Calculated properties

Compound, Case, Theory, Remark, Result
CCHCO on Pt(111), -, r2SCAN+rVV10//rev-vdW-DF2, the same calculation in rev-vdW-DF2 missed its lab check, "ΔEf (vs. CH4(g), H2O(g), H2(g)) 4.00 eV"
gallium vacancy near the interface of SiO2 with the two polar faces of GaN, "depth 5.9 Å in GaN, interface 1, Ga-polar (0001) surface of GaN facing SiO2, 4 N first neighbours, Fermi level at GaN VBM, relative to α-Ga", HSE06 hybrid DFT, one site in one model; a hybrid's energy for a metal is a doubtful reference; not checked against measurements, defect formation energy in charge state 0 7.84 eV; defect formation energy in charge state -1 9.14 eV
N vacancy near the interface of SiO2 on Si3N4 (model 2), "a-Si3N4, 4.9 Å from interface 2, 3-Si-bonded site, EF at a-Si3N4 VBM, chemical potential from the N2 molecule", HSE06 hybrid DFT, one site in one model; not converged with the cell's size; not checked against measurements, defect formation energy in charge state 0 3.80 eV; defect formation energy in charge state -2 10.01 eV; defect formation energy in charge state -3 13.16 eV
CH2OH adsorbed on Rh(100), -, rev-vdW-DF2, this method missed its lab check, "ΔEf (vs. CH4(g), H2O(g), H2(g)) 0.79 eV"
extra O atom at an interstitial site near the amorphous Al2O3/amorphous SiO2 interface, "depth 4.7 Å in a-Al2O3 from interface 1, q = +1: 2 Al and 1 O neighbours, q = -2: 3 Al neighbours, EF = E_VBM(a-Al2O3), referenced to gas-phase O2", r2SCAN meta-GGA, one site in one model; includes a wider rearrangement of the stack; not converged with the cell's size; not checked against measurements, defect formation energy in charge state -1 1.60 eV
Zn on Hf's site near the interface of amorphous HfO2 on amorphous InGa3Zn2O8, "5.6 Å into the amorphous HfO2 from interface 2, at a site bonded to 7 O, Fermi level at the VBM of amorphous InGa3Zn2O8, against hcp Zn and hcp Hf", HISS, one site in one model; includes a wider rearrangement of the stack; a hybrid's energy for a metal is a doubtful reference; not checked against measurements, defect formation energy in charge state -2 13.23 eV
Ni(iPr-amd) adsorbed on Al-terminated Ni2Al3(10-11), "iPr-amd: N,N'-diisopropylacetamidinate", rev-vdW-DF2, this method missed its lab check, "formation energy referenced to solid Ni and gas-phase CH4, NH3 and H2 4.31 eV"
Ni(Me-amd) adsorbed on Ni/Si-terminated NiSi(010) (axes b < a < c), "Me-amd: N,N'-dimethylacetamidinate", r2SCAN+rVV10//rev-vdW-DF2, the same calculation in rev-vdW-DF2 missed its lab check, "formation energy referenced to solid Ni and gas-phase CH4, NH3 and H2 2.24 eV"
COOH on Al/Ru-terminated RuAl(110), -, RPBE//rev-vdW-DF2, the same calculation in rev-vdW-DF2 missed its lab check, "ΔEf (vs. H2O(g), CH4(g), H2(g)) 1.77 eV"
interstitial oxygen in amorphous indium gallium oxide (In:Ga = 2:1), "mean over 4 sites with 2 In + 1 Ga around the defect's anion, Fermi level at the conduction band minimum, against ½O2", HSE06 hybrid DFT, "a learned potential made the glass; not checked against measurements, and a related check on crystals missed", formation energy in charge state -2 -0.81 eV
interstitial chlorine in amorphous gallium zinc oxide (Ga:Zn = 1:1), "where at charge -1 it settles as chloride, Cl forming 2.39 Å and 2.41 Å bonds to Zn, Fermi level at the bottom of the conduction band, ½Cl2 as the reference state", HISS, a learned potential made the glass; not checked against measurements; one site in one model, formation energy in charge state -1 -2.40 eV
N vacancy in the vicinity of the a-Si3N4/a-Al2O3 interface, "a-Si3N4, 3.1 Å from interface 2, 3-Si-bonded site, EF at a-Si3N4 VBM, chemical potential from the N2 molecule", r2SCAN meta-GGA, one site in one model; the carrier is trapped on other atoms nearby; not checked against measurements, defect formation energy in charge state +2 2.31 eV
zinc on the aluminum site near the interface of a-Al2O3 on a-InGa3Zn2O8, "1.3 Å into the amorphous Al2O3 from interface 2, at a site bonded to 4 O, Fermi level at the VBM of amorphous InGa3Zn2O8, against hcp Zn and fcc Al", HSE06 hybrid DFT, one site in one model; a charge may be bound only by the small cell; a hybrid's energy for a metal is a doubtful reference; not checked against measurements, defect formation energy in charge state 0 6.14 eV
"V_O+H defect, one H occupying the O vacancy, in amorphous In2O3 (cells of 150 atoms)", "mean over sites, Fermi level at the conduction band minimum, against ½O2 and ½H2", r2SCAN meta-GGA, "a learned potential made the glass; not checked against measurements; some of its traps are shallow in r2SCAN, and may ionise in a larger cell", formation energy in charge state -1 5.41 eV
interstitial O near the interfaces of the HfO2/SiO2 stack on Si(110), "1.6 Å into the amorphous HfO2 from interface 3, the second interface of SiO2 with HfO2, bonded to 2 Hf + 1 O at charge 0, bonded to 3 Hf at charge -2, Fermi level at the VBM of Si, against O2 molecules", r2SCAN meta-GGA, one site in one model; not checked against measurements, defect formation energy in charge state 0 1.04 eV
Hf(NH3)Cp2Cl2 adsorbed on Hf/N-terminated HfN(100), -, RPBE//rev-vdW-DF2, "the same calculation in rev-vdW-DF2 missed its lab check; some starts fell apart, so it may be short-lived", "ΔEf (vs. Hf(s), CH4(g), HCl(g), NH3(g), H2(g)) 8.63 eV"
SiCl3 on Si/Ti-terminated Ti5Si3(0001), -, rev-vdW-DF2, this method missed its lab check; the program warned about an electronic state, "ΔEf (vs. HCl(g), SiH4(g), H2(g)) -5.14 eV"
SiH3 on Si-terminated Mo3Si(110) with 6.7 I atoms per nm² preadsorbed, slab cell with a surface area of 1.35 nm², optB88-vdW//rev-vdW-DF2, the same calculation in rev-vdW-DF2 missed its lab check on clean surfaces, ΔE_form (ref. SiH4(g) and H2(g)) 0.23 eV; ΔΔE_ads vs. clean surface (positive = weaker binding) 1.22 eV
atomic H adsorbed on Mo(110) precovered with 5.3 I per nm², 1.12 nm² cell, rev-vdW-DF2, this method missed its lab check on clean surfaces, formation energy w.r.t. H2 gas -0.61 eV; ΔΔE_ads vs. clean surface (positive = weaker binding) 0.09 eV
CHCH2CO adsorbed on Ir(100), -, rev-vdW-DF2, this method missed its lab check, "ΔEf (vs. CH4(g), H2O(g), H2(g)) 2.48 eV"
atomic H adsorbed on Si-terminated tetragonal MoSi2(112) precovered with 3.6 (Cp) per nm², slab cell with a surface area of 1.65 nm², optB88-vdW//rev-vdW-DF2, the same calculation in rev-vdW-DF2 missed its lab check on clean surfaces; the search may have missed a lower arrangement of the layer, formation energy w.r.t. H2 gas -0.19 eV
interstitial H near the interface of Al2O3 on In-terminated InP(001), "1.7 Å into the InP from interface 2, the lower cation-terminated (001) face of InP against Al2O3, bonded to 1 P at charge +1, bonded to 1 P at charge -1, Fermi level at the VBM of InP, against H2 molecules", HSE06 hybrid DFT, one site in one model; not checked against measurements, defect formation energy in charge state +1 -0.65 eV; defect formation energy in charge state 0 0.87 eV
O vacancy in the vicinity of the a-HfO2/a-La2O3 interface, "a-La2O3, 4.9 Å from interface 1, 4-La-bonded site, EF at a-La2O3 VBM, chemical potential from the O2 molecule", HISS, one site in one model; not converged with the cell's size; not checked against measurements, defect formation energy in charge state +1 1.64 eV
low-density a-InGaZnO4 (5.53 g/cm³) with interstitial Cl, "where at charge -1 it settles as chloride, Cl forming 2.23 Å and 2.44 Å bonds to Zn, Fermi level at the bottom of the conduction band, ½Cl2 as the reference state", HISS, a learned potential made the glass; not checked against measurements; one site in one model, formation energy in charge state -1 -1.87 eV
Cl interstitial in amorphous In-Ga-Zn-O (In:Ga:Zn = 5:1:3), "at a site where it relaxes in charge state -1 to a chloride ion with Cl–In bond lengths of 2.75, 2.77 and 2.81 Å, Fermi level at the CBM, relative to ½Cl2", HSE06 (relaxed in HSE06), a learned potential made the glass; not checked against measurements; one site in one model; includes a lasting rearrangement of the glass, formation energy in charge state -1 -1.42 eV
SiHCl2 adsorbed on Ru/Si-terminated CsCl-type RuSi(110) precovered with 6.2 CO per nm², 0.97 nm² cell, optB88-vdW//rev-vdW-DF2, the same calculation in rev-vdW-DF2 missed its lab check on clean surfaces, "ΔEf (vs. HCl(g), SiH4(g), H2(g)) -2.80 eV; ΔΔE_ads vs. clean surface (positive = weaker binding) 0.26 eV"
SiH3SiH2 on Co/Si-terminated CoSi(100) with preadsorbed acac (2.6 nm⁻²), "1.56 nm² cell, acac: acetylacetonate", RPBE//rev-vdW-DF2, the same calculation in rev-vdW-DF2 missed its lab check on clean surfaces, ΔE_form (ref. SiH4(g) and H2(g)) -0.08 eV
CH2 adsorbed on Al-terminated NiAl(100), -, rev-vdW-DF2, this method missed its lab check, ΔE_form (ref. CH4(g) and H2(g)) 0.07 eV
extra Ga atom at an interstitial site near the amorphous Al2O3/amorphous InGaZn4O7 interface, "4.6 Å into the amorphous Al2O3 from interface 2, bonded to 4 O at charge +3, bonded to 1 O at charge +1, Fermi level at the VBM of amorphous InGaZn4O7, against α-Ga", HSE06 hybrid DFT, one site in one model; a hybrid's energy for a metal is a doubtful reference; not checked against measurements, defect formation energy in charge state +2 -3.44 eV; defect formation energy in charge state +1 -1.02 eV
a Ge vacancy near the interface of SiO2 on Si0.5Ge0.5(001) strained to Si, "2.0 Å into the Si0.5Ge0.5 from interface 2, at a site bonded to 1 Ge + 3 Si, Fermi level at the VBM of Si0.5Ge0.5, against Ge", HISS, one site in one model; the defect moves or rebonds away from this site; includes a wider rearrangement of the stack; not converged with the cell's size; not checked against measurements, defect formation energy in charge state 0 2.48 eV; defect formation energy in charge state -1 3.78 eV
Ge interstitial near the interface between HfO2/SiO2 and Si0.75Ge0.25(001) strained to Si, "2.3 Å into the amorphous SiO2 from interface 4, the lower (001) face of Si0.75Ge0.25 against SiO2, bonded to 3 O at charge +2, bonded to 1 H + 1 O + 1 Si at charge 0, Fermi level at the VBM of Si0.75Ge0.25, against Ge", HSE06 hybrid DFT, one site in one model; the defect moves or rebonds away from this site; not checked against measurements, defect formation energy in charge state 0 1.59 eV
an O vacancy in amorphous In-Y oxide (In:Y = 5:1), "mean over sites, Fermi level at the conduction band minimum, against ½O2", HSE06 hybrid DFT, "a learned potential made the glass; not checked against measurements; some of its traps are shallow in r2SCAN, and may ionise in a larger cell; at some sites another trap is over 1 eV lower", formation energy in charge state 0 3.60 eV